We ran r2SCAN+rVV10 on SiMe2(NMe2)2 adsorbed on Ru(0001), with a quarter layer of O in hcp hollows (2×2) (coverage 0.99 per nm², intact) and found that its d_min(H_ads-Ru_surf) is 1.94 Å, its largest change in d(C–H) from the free to the adsorbed molecule is 0.062 Å, its largest change in d(C–N) from the free to the adsorbed molecule is -0.032 Å and its largest change in d(Si–N) from the free to the adsorbed molecule is 0.025 Å. We ran HISS on a silicon-on-nitrogen antisite (Si_{N}) in β-Si3N4 (at the N site with 3 Si neighbors (average distance 1.73 Å), spin moment 1 μB in the 0 charge state and 0 μB in the -1 charge state, with the -1 charge state in a metastable structure) (remark: one charge is never the lowest (negative U); such values missed their lab check) and found that its vertical emission energy for recombination of a conduction band electron with the defect in charge state 0 is 1.05 eV, its optical ionization energy (vertical) for electron detrapping from charge -1 is 2.55 eV, its vertical PL energy, valence band hole captured by the defect at q = -1 is 4.08 eV and its vertical photoionisation energy for hole release from charge state 0 is 5.57 eV. We ran r2SCAN+rVV10 on H2S adsorbed on fluorinated anatase TiO2(001), with 4.7 terminal F per nm² (not dissociated, surface concentration 0.78E14 cm-2) (remark: the real surface's reconstruction is left out) and found that its d_min(S_ads-Ti_surf) is 2.65 Å, its min. d(H···F), H-bond with the adsorbed molecule's S-H as the donor is 1.98 Å and its largest change in d(S–H) from the free to the adsorbed molecule is 0.013 Å. We ran HSE06 on r2SCAN geometries on an O atom (bonded to 1 In, 1 Ga and 1 Zn; 3.21 Å from the defect) at interstitial H (charge +1; as a hydroxyl; nearest metals Zn at 2.4 Å, Ga at 2.6 Å, Ga at 2.6 Å, In at 3.1 Å and Zn at 3.2 Å) in low-density a-InGaZnO4 model with ρ = 5.53 g·cm⁻³ (remark: such values missed their lab check; a learned potential made the glass) and found that its ¹⁷O C_Q is 6.13 MHz. We ran DFT (r2SCAN) on an isolated 2.9 nm thick (110) slab of cubic Mo (Im-3m) (13 atomic planes, ordered array of 7.1 H adatoms per nm² on the upper surface, at 300 K, current flow in the [1-1-1] direction, resolved by projecting onto atom-centered spheres) and found that its layer-resolved ballistic conductance fraction (layer 12 from the top) is 6.4 % and its layer-resolved ballistic conductance fraction (layer 13 from the top) is 12.3 %. When interstitial Ti in monoclinic HfO2 (P21/c) (net spin 0 μB at charge +2 and 1 μB at charge +1) is calculated with DFT (r2SCAN) (remark: the spin is unsure; a lower electronic state was found; the host also self-traps holes; such values missed their lab check), the emission bandwidth at 0 K for hole capture by a center of charge +1 is 0.48 eV. We ran ωB97M-V//ωB97X-D3(BJ) on the ionizing electron–InCl3(AsH3) collision in the gas phase that yields the InCl3 cation, a neutral AsH3 fragment and 2 free electrons (remark: not checked against measurements) and found that its 0 K thermochemical limit for the reaction is 11.58 eV. When gaseous BCl(NEtMe) (name: chloro(ethylmethylamido)boron) is calculated with ωB97M-V//ωB97X-D3(BJ), the cation relaxation energy (E_relaxed − E_neutral geometry) is -1.55 eV and the energy change of the anion on relaxation from the neutral geometry is -0.44 eV. When the gas-phase fragmentation [MgCl(SH)]⁺ → [MgCl]⁺ + SH is calculated with ωB97M-V//ωB97X-D3(BJ) (remark: not checked against measurements), the ΔE of dissociation at 0 K is 1.59 eV. When wurtzite GaN in which Mg replaces 18.8% of the cations and 6.25% of the N sites are left vacant for charge compensation (0 GPa, Ga39Mg9N45 quasirandom supercell, single configuration) is calculated with hybrid DFT (HSE06) (remark: not checked against measurements), the k_t² is 3.0 %. When a single Ir adatom on Ir(111) with 25% of the surface-layer atoms replaced by Ti is calculated with r2SCAN+rVV10 (remark: not checked against measurements; the added element's arrangement is assumed), the minimum activation energy for surface diffusion by hopping is 0.383 eV. When the aqueous conversion of [In(C9H6NO)(H2O)4]²⁺ (octahedral, singlet, ligand bound by 1 phenolic O and 1 ring N) to [In(C9H6NO)(H2O)5]²⁺ (pentagonal bipyramidal, singlet, ligand bound by 1 phenolic O and 1 ring N) (balanced by liquid water; ligand, in any protonation state: 8-hydroxyquinolinate) is calculated with ωB97M-V/SMD//B3LYP-D4 with 12 explicit outer waters and a learned potential's vibrations (remark: not checked against measurements; unsure by about 10 kJ/mol), the standard ΔG at 25 °C is 34.0 kJ/mol.